DFT results

Y3GaO6 (space group No. 36)
functional: r2SCAN
bulk modulus K: 150 GPa